Computed values

Q: What does r2SCAN meta-GGA give for a phosphorus interstitial in zincblende ZnS in F-43m (remark: the spin is unsure; a lower state may be missing)?
A: The number of unpaired electrons in the +3 charge state is 0.0, the number of unpaired electrons in the +2 charge state is 1, the number of unpaired electrons in the +1 charge state is 0.0, the number of unpaired electrons in the 0 charge state is 1, the number of unpaired electrons in the -1 charge state is 0.0 and the P local moment for q = +2 (PAW sphere) is 0.23 μ_B.